| Compound | Case | Theory | Remark | Thermochemical threshold Eth(0 K) [eV] |
|---|---|---|---|---|
| gas-phase ion-pair formation e⁻ + Hf(OMe)4(OH2) → Hf(OMe)4⁻ + H2O⁺ + e⁻ | - | PBE0-D3(BJ)//ωB97X-D3(BJ) | not checked against measurements | 13.48 |
| the gas-phase dissociative ionization e⁻ + HNsBu2 → CH3CH2CH(CH3)NH + CH3CHCH2CH3⁺ + 2 e⁻ | parent molecule: di-sec-butylamine | r²SCAN-D4//ωB97X-D3(BJ) | - | 10.26 |
| the gas-phase dissociative ionization e⁻ + GeH(SiH3) → GeH + SiH3⁺ + 2 e⁻ | - | r²SCAN-D4//ωB97X-D3(BJ) | not checked against measurements | 10.65 |
| gas-phase ion-pair formation e⁻ + InHMeCl → InHCl⁺ + CH3⁻ + e⁻ | - | ωB97M-V//ωB97X-D3(BJ) | not checked against measurements | 10.03 |
| gas-phase dissociative electron attachment e⁻ + GeH2(OMe)2 → GeH2(OMe)⁻ + OCH3 | - | r²SCAN-D4//ωB97X-D3(BJ) | not checked against measurements | 1.84 |
| gas-phase ion-pair formation e⁻ + RhMeCl → RhMe⁺ + Cl⁻ + e⁻ | - | r²SCAN-D4//ωB97X-D3(BJ) | not checked against measurements | 7.88 |
| Ru⁻ formation from gaseous Ru(C2H4) by electron attachment with loss of neutral C2H4 | - | B2GP-PLYP-D3(BJ)//ωB97X-D3(BJ) | not checked against measurements; an atom's spin-orbit lowering may be too small | 0.70 |
| gas-phase dissociative electron attachment e⁻ + GaMeCl2 → GaMeCl + Cl⁻ | - | r²SCAN-D4//ωB97X-D3(BJ) | not checked against measurements | 0.77 |
| gas-phase dissociative ionization e⁻ + Mo(cod)(CO)2 → Mo(CO)2⁺ + cod + 2 e⁻ | cod: 1,5-cyclooctadiene | ωB97M-V//ωB97X-D3(BJ) | not checked against measurements; far from the other functionals | 9.48 |
| the gas-phase dissociative ionization e⁻ + iPrCp → C8H10 (SMILES CC(C)C1=CC=C[C]1) + H⁺ + 2 e⁻ | parent molecule: isopropylcyclopentadienyl radical | ωB97M-V//ωB97X-D3(BJ) | not checked against measurements | 18.34 |
| gas-phase DEA pathway of Mo(C2H4)(CO) with Mo(CO)⁻ as the ionic fragment and C2H4 as the neutral fragment | - | ωB97M-V//ωB97X-D3(BJ) | not checked against measurements; a ground state's spin is unsure; spin-contaminated | 0.64 |
| the gas-phase dissociative electron attachment e⁻ + TaH2F2 → TaH2F + F⁻ | - | CCSD(T)//ωB97X-D3(BJ) | not checked against measurements | 3.33 |
| the gas-phase dissociative electron attachment e⁻ + MoCp → Mo + Cp⁻ | - | ωB97M-V//ωB97X-D3(BJ) | not checked against measurements | 0.59 |
| electron-induced loss of a singly charged bromine cation from gas-phase CBr2I leaving neutral CBrI and 2 free electrons | - | ωB97M-V//ωB97X-D3(BJ) | not checked against measurements | 14.07 |
| gas-phase dissociative ionization e⁻ + HfCp2Me → HfCp2 + CH3⁺ + 2 e⁻ | - | PBE0-D3(BJ)//ωB97X-D3(BJ) | not checked against measurements; a ground state's spin is unsure | 13.09 |
| electron-induced loss of a singly charged hydrogen cation from gas-phase SnH2(PH3) leaving neutral SnH(PH3) and 2 free electrons | - | CCSD(T)//ωB97X-D3(BJ) | not checked against measurements | 16.28 |
| the gas-phase dissociative ionization e⁻ + PtMe(cod) → Pt(cod) + CH3⁺ + 2 e⁻ | cod: 1,5-cyclooctadiene | PBE0-D3(BJ)//ωB97X-D3(BJ) | not checked against measurements | 12.70 |
| ion-pair production in the gas phase (e + W(CO)2(PH3) → CO⁺ + W(CO)(PH3)⁻ + e) | - | PBE0-D3(BJ)//ωB97X-D3(BJ) | not checked against measurements | 15.74 |
| gas-phase DEA pathway of W(C2H4)(CO)5 with W(CO)5⁻ as the ionic fragment and C2H4 as the neutral fragment | - | ωB97M-V//ωB97X-D3(BJ) | not checked against measurements | -0.59 |
| the gas-phase dissociative electron attachment e⁻ + AlH(SH) → AlH + SH⁻ | - | PBE0-D3(BJ)//ωB97X-D3(BJ) | not checked against measurements | 0.58 |
| gas-phase dissociative ionization e⁻ + GeHEt3 → GeHEt2⁺ + C2H5 + 2 e⁻ | - | B2GP-PLYP-D3(BJ)//ωB97X-D3(BJ) | not checked against measurements | 9.73 |
| gas-phase dissociative electron attachment e⁻ + SiMe3(vinyl) → SiMe3⁻ + C2H3 | - | B2GP-PLYP-D3(BJ)//ωB97X-D3(BJ) | not checked against measurements | 3.49 |
| gas-phase dissociative electron attachment e⁻ + C2H3F → CHF=CH + H⁻ | parent molecule: fluoroethylene | ωB97M-V//ωB97X-D3(BJ) | not checked against measurements | 4.15 |
| gas-phase ion-pair formation e⁻ + SiF4(thf) → SiF3(thf)⁺ + F⁻ + e⁻ | thf: tetrahydrofuran | B2GP-PLYP-D3(BJ)//ωB97X-D3(BJ) | not checked against measurements | 8.35 |
| gas-phase dissociative ionization e⁻ + Rh(MeCp)(cod) → Rh(cod)⁺ + MeCp + 2 e⁻ | cod: 1,5-cyclooctadiene | ωB97M-V//ωB97X-D3(BJ) | not checked against measurements | 9.86 |
| gas-phase dissociative ionization e⁻ + BuPO3H2 → CH3CH2CH2CH2P(O)OH + OH⁺ + 2 e⁻ | parent molecule: butylphosphonic acid | r²SCAN-D4//ωB97X-D3(BJ) | not checked against measurements | 17.84 |
| ion-pair production in the gas phase (e + Te(SiH3)2 → SiH3⁺ + Te(SiH3)⁻ + e) | - | B2GP-PLYP-D3(BJ)//ωB97X-D3(BJ) | not checked against measurements | 8.41 |
| gas-phase dissociative electron attachment e⁻ + ZnCl(acac) → ZnCl⁻ + acac | acac: acetylacetonato | PBE0-D3(BJ)//ωB97X-D3(BJ) | not checked against measurements | 1.97 |
| gas-phase electron-impact dissociative ionization e + WH2Cl2 → WH2Cl⁺ + Cl + 2e | - | PBE0-D3(BJ)//ωB97X-D3(BJ) | not checked against measurements | 12.87 |
| the gas-phase dissociative electron attachment e⁻ + V(O)Me3 → V(O)Me2 + CH3⁻ | - | B2GP-PLYP-D3(BJ)//ωB97X-D3(BJ) | not checked against measurements | 2.76 |
| electron-induced loss of a singly charged hydrogen cation from gas-phase AsO2H leaving neutral AsO2 and 2 free electrons | - | r²SCAN-D4//ωB97X-D3(BJ) | not checked against measurements | 15.89 |
| the gas-phase dissociative electron attachment e⁻ + AlHMe2 → AlHMe⁻ + CH3 | - | r²SCAN-D4//ωB97X-D3(BJ) | not checked against measurements | 2.47 |